amorphous InGaZnO4 network, reaction In-O + HBr → In-Br + H-O of one molecule with one In-O bond, at one 2.09 Å bond picked for a low transition state, with the attacked In bonded to 5 O, and the leaving O to 1 Zn and 2 In at angles of 93° and 132° to the bond, in the product / r2SCAN+rVV10 (remark: a learned potential made the glass; other bonds change too; the molecule falls apart with no barrier) / In···O separation of the attacked centre and the leaving atom 3.74 Å / In–Br_mol distance at the attacked In 2.79 Å / Br–H distance (Br from the molecule, H the transferred atom) 2.38 Å / d(O_leaving–H_transferred) 0.97 Å